* HfO2 (Pca21), vacancy of Hf, charge -3, spin 1/2, about C1 symmetry, nucleus: Hf with 7 O at 2.00 to 2.31 Å, 4.15 Å from the atom with the most spin: PBEsol on HSE06 geometries (remark: this charge is never the stable one; the electron may be partly the host's own; the isotropic part lacks core polarization) ¹⁷⁷Hf isotropic hyperfine parameter a_iso 16.3 MHz, dipolar ¹⁷⁷Hf hyperfine coupling constant T (A∥ = a_iso + 2T) 4.31 MHz
* HfZrO4 (Pc), carbon substitutional on oxygen, polar orthorhombic phase, Hf and Zr in alternate (001) planes, charge +3, spin 1/2, on the O site with 2 Hf and 2 Zr at a mean 2.19 Å, about C1 symmetry, nucleus: Hf with 6 O at 2.03 to 2.29 Å and 1 C at 2.26 Å, 2.26 Å from the atom with the most spin: PBEsol on HSE06 geometries (remark: the isotropic part lacks core polarization) ¹⁷⁷Hf isotropic hyperfine parameter a_iso 34.4 MHz, dipolar ¹⁷⁷Hf hyperfine coupling constant T (A∥ = a_iso + 2T) 10.2 MHz
* HfSiO4 (I41/amd), silicon antisite on the hafnium site, charge +1, spin 1/2, about C1 symmetry, nucleus: Hf with 8 O at 2.06 to 2.52 Å, 2.15 Å from the atom with the most spin: HSE (remark: a lower, rearranged state exists; the isotropic part lacks core polarization) ¹⁷⁷Hf isotropic hyperfine parameter a_iso -15.8 MHz, dipolar ¹⁷⁷Hf hyperfine coupling constant T (A∥ = a_iso + 2T) 0.30 MHz